First-principles data

According to rev-vdW-DF2, the surface reaction Ti(CH$_3$)Cl(a) → TiCl(a) + CH$_3$(a) over Al-terminated TiAl(110) (γ phase) (remark: this method puts whole depositions too far uphill) has a reaction energy with each species adsorbed separately of 0.74 eV. At the r²SCAN+rVV10//rev-vdW-DF2 level, CHCCHCO(ads) → CCCHCO(ads) + H(ads) on the Ru(10$\bar{1}$1) surface (remark: not checked against measurements) shows a reaction energy with each species adsorbed separately of 0.13 eV. According to optB88-vdW//rev-vdW-DF2, the reaction Co(cyclo[CCHCHCHCH])(CO)2* → Co(CO)2* + cyclo[CCHCHCHCH]* on Co(0001) (remark: this method puts whole depositions too far uphill) has a reaction energy with each species adsorbed separately of 0.63 eV. At the rev-vdW-DF2 level, the reaction cyclo[CCCHCHCH]* → CCHCHCHC* on Mo(110) precovered with 10.7 O per nm² (1.12 nm² cell) (remark: not checked against measurements; the layer rearranges into a higher form than its reference, and a lower one may exist; the layer has a lower arrangement that the search missed) shows a reaction energy with each species adsorbed separately of -0.41 eV. According to HSE06-D3(BJ)//r²SCAN+rVV10, the reaction O-H* + AlMe2(OiPr) → O-AlMe(OiPr)* + CH4 (AlMe2(OiPr) = isopropoxodimethylaluminium) on amorphous SiO$_2$ surface with an OH density of 4.1 nm⁻² (1.45 nm² cell) (remark: not checked against measurements; one patch of a glass that a learned potential made; the slab has a lower form) has an E(separated products) − E(separated reactants) of -3.09 eV. At the rev-vdW-DF2 level, the reaction Ta(NH3)F5* → TaF5* + NH3* on N-terminated ε-TaN(10-11) (remark: this method puts whole depositions too far uphill) shows a reaction energy with each species adsorbed separately of -0.51 eV. At the RPBE//rev-vdW-DF2 level, the reaction Ru(chd)(CO)* → Ru(chd)* + CO* on Ru/Si-terminated CsCl-type RuSi(110) (chd: 1,3-cyclohexadiene) (remark: this method puts whole depositions too far uphill) shows a reaction energy with each species adsorbed separately of 0.01 eV. At the optB88-vdW//rev-vdW-DF2 level, splitting of chemisorbed AlCl4 into adsorbed AlCl3 and a chlorine adatom on Al-terminated RuAl(100) (remark: this method puts whole depositions too far uphill) shows a reaction energy with each species adsorbed separately of 0.00 eV. At the RPBE//rev-vdW-DF2 level, AlCl3F* dissociation to AlCl3* + F* on the RhAl(110) surface exposing both Al and Rh (remark: this method puts whole depositions too far uphill) shows a reaction energy with each species adsorbed separately of 0.42 eV. According to r²SCAN+rVV10, the reaction NH2* + benzotriazole → C6H4N3* + NH3 on amorphous Si3N4 with 4.3 NH2 and 4.3 NH per nm² (1.16 nm² cell) (remark: not checked against measurements; its edge-sharing tetrahedra may be unusually reactive; one patch of a glass that a learned potential made; the slab has a lower form) has a reaction energy from the separated reactants to the adsorbed products of -0.74 eV, an E(separated products) − E(separated reactants) of -0.21 eV and an E$_{des}$ of the gaseous product of 0.53 eV. According to optB88-vdW//rev-vdW-DF2, the reaction CHNH2* → CHNH* + H* on Si/Ti-terminated C54-TiSi2(131) (axes a < b < c) (remark: not checked against measurements) has a reaction energy with each species adsorbed separately of -0.09 eV. According to rev-vdW-DF2, the decomposition of chemisorbed or physisorbed CH$_2$CHN to surface-bound CHCHN and H on Al/Ni-terminated NiAl(110) (remark: not checked against measurements) has a reaction energy with each species adsorbed separately of 0.22 eV. At the optB88-vdW//rev-vdW-DF2 level, the reaction Al(CH3CH(CH2)CH3)* → Al* + CH3CH(CH2)CH3* on Al/Ir-terminated IrAl(110) (remark: this method puts whole depositions too far uphill) shows a reaction energy with each species adsorbed separately of 0.77 eV. At the RPBE//r²SCAN+rVV10 level, the reaction SiHCl3(g) → SiCl3* + H* (dissociative adsorption) at neighbouring atoms of two dimers in one row (bare Si and bare Si) on adsorbate-free Si(001)-(2×1) (2.36 nm² cell) (remark: not checked against measurements; the path was followed in a higher electronic state) shows an energy change on going from the separated reactants to the product of -1.30 eV. At the optB88-vdW//rev-vdW-DF2 level, dissociation of adsorbed CH$_2$OH into CHOH* and H* on Si-terminated NbSi$_2$(10$\bar{1}$2) (remark: not checked against measurements; the surface itself rearranges) shows a reaction energy with each species adsorbed separately of 0.31 eV. At the optB88-vdW//rev-vdW-DF2 level, the reaction Al(N(CH3)2)3* + TiCl4* → Al(N(CH3)2)3Cl* + TiCl3* on Al-terminated Al3Ti(110) (remark: this method puts whole depositions too far uphill) shows a reaction energy with each species adsorbed separately of 0.46 eV. According to r²SCAN+rVV10, the reaction MoO2Cl* + H2 → MoHO2* + HCl on amorphous HfO2 with 6.7 OH per nm², carrying the product of O-H* + MoO2Cl2 → O-MoO2Cl* + HCl (1.19 nm² cell) (remark: not checked against measurements; one patch of a glass that a learned potential made) has an E(separated products) − E(separated reactants) of 1.24 eV. At the RPBE//r²SCAN+rVV10 level, the etch step *Au + *Cl → AuCl(g) (the Au is an adatom, and takes Cl from the terrace) on Au(111) with 0.9 Cl per nm² on its terrace (1.16 nm² cell) (remark: not checked against measurements) shows an overall reaction energy to the desorbed products of 0.87 eV, a reaction energy excluding product desorption of -0.30 eV and a desorption energy of the volatile product of 1.17 eV. At the r²SCAN+rVV10//rev-vdW-DF2 level, the reaction Co(tmeda)Cl2* + SiCl3* → Co(tmeda)Cl* + SiCl4* on Si-terminated CoSi2(111) (tmeda: tetramethylethylenediamine) (remark: this method puts whole depositions too far uphill) shows a reaction energy with each species adsorbed separately of 0.51 eV. At the RPBE//rev-vdW-DF2 level, the reaction Zn(C2H5)(acac)* → Zn(C2H5)* + acac* on Ir(111) (acac: acetylacetonate) (remark: this method puts whole depositions too far uphill) shows a reaction energy with each species adsorbed separately of -0.30 eV. At the PBE0-D3(BJ) on r²SCAN+rVV10 geometries level, the reaction Si-O + HF → Si-F + H-O of one molecule with one Si-O bond in hydrogen-free a-SiOC containing 9 at.% carbon (Si$_{42}$C$_{10}$O$_{64}$ cell) (at one 1.6 Å bond picked as typical, with the attacked Si bonded to 3 O and 1 C, and the leaving O to 2 Si at an angle of 131° to the bond) (remark: the same calculation in r2SCAN+rVV10 missed its lab check on reaction energies; the glass is a bond-switching model; the attacked bond doesn't fully break) shows a net reaction energy E$_{rxn}$ (reference: molecule in vacuum and empty glass matrix, negative values favorable) of 0.72 eV. According to RPBE//rev-vdW-DF2, the reaction Al(dmap)(CH3)2* → Al(dmap)(CH3)* + CH3* on Al-terminated θ-CuAl2(001) (dmap: 1-dimethylamino-2-propoxide) (remark: this method puts whole depositions too far uphill) has a reaction energy with each species adsorbed separately of -0.42 eV. According to RPBE//rev-vdW-DF2, the reaction SiFN(CH3)2* → N(CH3)2* + SiF* on Si-terminated tetragonal WSi2(112) (remark: not checked against measurements; the surface itself rearranges) has a reaction energy with each species adsorbed separately of -0.22 eV. According to RPBE//r²SCAN+rVV10, the reaction Cl* + H* → HCl(g) (recombinative desorption) at neighbouring atoms of two dimers in one row (Si-Cl and Ge-H) on otherwise H-covered Si0.5Ge0.5(001)-2×1, strained to the lattice of Si (−2.0%) (2.36 nm² cell) (remark: not checked against measurements; a state with two lone dangling bonds may have a lower, spin-polarized form; one random arrangement of the alloy) has a reaction energy ΔE$_r$ to the isolated products of 2.45 eV. According to optB88-vdW//rev-vdW-DF2, the elementary step WOF$_4$* + B* → WOF$_3$* + BF* on W(110) (remark: this method puts whole depositions too far uphill) has a reaction energy with each species adsorbed separately of -1.19 eV. According to optB88-vdW//rev-vdW-DF2, the reaction CF3C(O)2CHC(CF3)O* → CHC(CF3)O* + CF3C(O)O* on Cu(111) (remark: not checked against measurements) has a reaction energy with each species adsorbed separately of -0.31 eV. According to rev-vdW-DF2//r²SCAN+rVV10, the reaction O-H* + Ru(tmm)(CO)3 → O-Ru(CO)3(tmm·H)* (Ru(tmm)(CO)3 = tricarbonyl(trimethylenemethane)ruthenium) at a full inhibitor layer of (dimethylamino)trimethylsilane (bound by SiMe3(NMe2) + H* → SiC3H9* + C2H7N; 2.7 per nm²) on amorphous MoO$_3$, OH coverage 4.1 nm⁻² (native MoOx model) (1.46 nm² cell) (remark: not checked against measurements; a surface atom is drawn up, over an unknown barrier; one patch of a glass that a learned potential made) has a reaction energy from the separated reactants to the adsorbed products of 0.18 eV. According to optB88-vdW//rev-vdW-DF2, the reaction Ni(Me-amd)* → Ni(CH3NC(CH2)NCH3)* + H* on Si-terminated NiSi2(111) (Me-amd: N,N'-dimethylacetamidinate) (remark: this method puts whole depositions too far uphill) has a reaction energy with each species adsorbed separately of 0.92 eV. At the rev-vdW-DF2 on r²SCAN+rVV10 geometries level, the reaction Si-C + H2 → Si-H + H-C of one molecule with one Si-C bond in hydrogenated amorphous silicon-carbon alloy (a-SiC:H) with 42 at.% H (model composition Si$_{40}$C$_{44}$H$_{60}$) (at one 1.89 Å bond picked as typical, with the attacked Si bonded to 4 C, and the leaving C to 2 H and 2 Si at angles of 105°, 107° and 115° to the bond) (remark: the same calculation in r2SCAN+rVV10 missed its lab check on reaction energies; the glass is a bond-switching model) shows a net reaction energy E$_{rxn}$ (reference: molecule in vacuum and empty glass matrix, negative values favorable) of 0.63 eV. According to RPBE//r²SCAN+rVV10, the etch step (*Ge)GeCl3 + *Ge-Cl → *Ge-*Ge + GeCl4(g), where the two that stay were already bonded before the step (GeCl4 leaving, with a neighbour's Cl; once the site has reacted with 2 Cl2) on Ge(100)-(2×1), with one Cl on each dimer atom (1.28 nm² cell) (remark: r2SCAN+rVV10 missed its lab check on desorption; includes the strain of a crowded layer) has an overall reaction energy to the desorbed products of -2.58 eV. At the PBE0-D3(BJ) on r²SCAN+rVV10 geometries level, the reaction Si-CH3 + H2O → Si-OH + CH4 of one molecule with one Si-CH3 bond in a-SiCN:H with 39 at.% H (modeled as Si$_{36}$N$_{22}$C$_{28}$H$_{54}$) (at one 1.86 Å bond picked as typical, with the attacked Si bonded to 2 N and 2 C, and the leaving C to 3 H and 1 Si at angles of 110°, 110° and 113° to the bond) (remark: the same calculation in r2SCAN+rVV10 missed its lab check on reaction energies; the glass is a bond-switching model) shows an energy change on reaction (starting from the free gas and the empty glass, by-product lost to the gas phase, negative if energetically favoured) of -1.07 eV. According to ωB97M-V//r²SCAN+rVV10, the reaction [C2H5S2]* + MoO2Cl2 → Cl* + [C2H5S2]MoO2Cl at a full inhibitor layer of 1,2-ethanedithiol (bound by ethanedithiol + OH* → C2H5S2* + H2O; 2.7 per nm²) on amorphous Al2O3 with 7.2 OH per nm² (1.11 nm² cell) (remark: not checked against measurements; one patch of a glass that a learned potential made; the separated products may be too high; the slab has a lower form) has an E(separated products) − E(separated reactants) of -0.07 eV.